r²SCAN+rVV10 run on wolframite indium tantalate (space group P2/c, no. 13) finished: formation energy per atom = -2.68 eV/atom